First-principles data

Task: estimate the DFT-r2SCAN result for Zn4Au4AgMgBa2 (No. 12) (remark: without LO-TO splitting).
Answer: top zone-centre optical mode 226 1/cm

Q: What does CHGNet 0.3.0 (machine-learned potential) give for magnesium cyanamide (No. 166) (uniaxially strained by -0.5% along [0001])?
A: The average volume per atom is 11 A^3/atom.

Q: What does SevenNet-l3i5 (machine-learned potential) give for ordered CaSe0.25Te0.75 (No. 65) (uniaxially strained by -1.5% along [010])?
A: The strain energy Es is 1.564 meV atom⁻¹ and the longitudinal stress in uniaxial tension (+) or compression (−) is -1.103 GPa.

Task: estimate the PET-OMat-S (machine-learned potential) result for MgZrZn6 intermetallic (No. 123).
Answer: compression modulus 73 GPa

Task: estimate the DFT-HSE06 result for lead dioxide (No. 141) (-1.5% isotropic strain within the (100) plane).
Answer: calculated lowest direct band-gap energy E_dir 1.574 eV

Q: What does HSE06+D3(BJ) give for WMoS3Se (P3m1) (at 2 GPa)?
A: The calculated band-gap energy is 1.1 eV.

Q: What does PET-OMat-S (machine-learned potential) give for chromium zirconium tungsten nitride (CrZrWN3) (No. 156)?
A: The lowest Γ-point phonon frequency excluding acoustic modes (imaginary reported as negative) is 62.06 1/cm.

Task: estimate the B1WC result for BaAl2O4 (P6322) (+3% uniaxial strain along [0001]).
Answer: calculated lowest direct band-gap energy E_dir 5.585 eV
In experiments on unstrained BaAl2O4 (P63), the band gap is 5.8 eV (approximate).

Task: estimate the AM05 result for IrPt2 intermetallic (No. 12).
Answer: density of states within about 0.4 eV of the Fermi energy 1.452 states/eV per atom

Task: estimate the BEEF-vdW result for indium aluminum oxide (InAlO3) (No. 12).
Answer: hole effective mass mh* harmonically averaged over directions 2.638 m₀

Task: estimate the PET-OMAD-S (machine-learned potential) result for FeNi3Al4 intermetallic (No. 123) (+1.2% isotropic strain within the (100) plane).
Answer: average volume per atom 12 A^3/atom

Q: What does DFT-r2SCAN give for ditantalum nitride (No. 194)?
A: The average volume per atom is 13 A^3/atom.

Q: What does DFT-PBEsol give for CuNbO3 (C2/m) (remark: doubtful)?
A: The ε∞ (isotropic average) is 6.421 and the n∞ (orientational average) is 2.534.

Task: estimate the EV93 result for ordered Na0.8Li0.2I (No. 166).
Answer: CBM effective mass 0.31 m₀

Q: What does DFT-PBEsol give for MgZn4Se3Te2 (R3m)?
A: The C13 is 32.75 GPa, the C33 is 96.60 GPa, the C44 is 17.64 GPa, the Hill-averaged Poisson ratio is 0.319, the longitudinal wave velocity of the polycrystalline aggregate is 4.050 km s⁻¹ and the shear sound speed (polycrystalline) is 2.087 km s⁻¹.

Q: What does PET-MAD-S 1.6 (machine-learned potential) give for rhodium copper silicide (Rh2CuSi) (No. 225)?
A: The E_form is -0.6 eV/atom.

Q: What does DFT-HSE06 give for MoVSi2C4 (No. 156) (fixed WMoSi2C4 cell)?
A: The density of states within about 0.2 eV of the Fermi energy is 0.265 states/eV per atom.

Task: estimate the DFT-r2SCAN result for LiAu2SbS4 (I-4) (remark: doubtful: the gap is so narrow that the bands may be inverted).
Answer: hole effective mass mh* harmonically averaged over directions 0.214 m₀

Task: estimate the HISS result for MgYSn2 intermetallic (No. 123) (shear strain of +0.75% between the [001] and [110] directions).
Answer: density of states within about 0.2 eV of the Fermi energy 0.444 states/eV per atom, average electron speed at the Fermi level 7.231 10⁵ m/s, strain energy Es 0.123 meV atom⁻¹ and shear stress 0.164 GPa

Task: estimate the MVS result for TaN2F4 (No. 2) (uniaxially strained by +3% along [001]).
Answer: density of states within about 0.2 eV of the Fermi energy 0.708 states/eV per atom

Q: What does DFT-HSE06 give for TiBaAs2O8 (No. 147)?
A: The density ρ is 4.360 g/cm3, the mean distance to the closest neighbouring atom is 1.806 Å, the a-axis length is 5.136 Å, the c is 7.719 Å and the average distance from the Ti site to its 6 nearest neighbors is 1.933 Å.

Task: estimate the DFT-HSE06 result for ZrHf3Ge4Sb4 (No. 107) (under 4 GPa).
Answer: calculated band-gap energy 0.0 eV

Task: estimate the MS-B86bl result for YTaAs (I4/mmm) (+2.25% biaxial strain in the (001) plane, other dimensions held).
Answer: density of states within about 0.2 eV of the Fermi energy 0.629 states/eV per atom, strain energy Es 18.08 meV atom⁻¹ and ⟨σ∥⟩ (tension positive) 6.067 GPa

Task: estimate the DFT-PBEsol result for RhCu2Zn3 intermetallic (No. 123).
Answer: compression modulus 152 GPa